Computed values

wurtzite AlN in P6₃mc, hafnium-yttrium pair (Hf_Al–Y_Al), charge -1, spin 1, about Cs symmetry, nucleus: Al with 4 N at 1.82 to 1.90 Å, 5.47 Å from the atom with the most spin, mean of 2 alike by DD-PBE0 on HSE06 geometries (remark: the sign means little, as η is near 1) → ²⁷Al quadrupolar coupling constant -4.37 MHz